DFT results

Q: What does r2SCAN give for Mg4GeSiO8 (P3m1)?
A: The calculated smallest direct gap is 4.798 eV.